Crystal  Symmetry  Functional  Volume [Å³/atom]
cubic hafnium tantalum oxide HfTa2O7  Pa-3  r2SCAN  19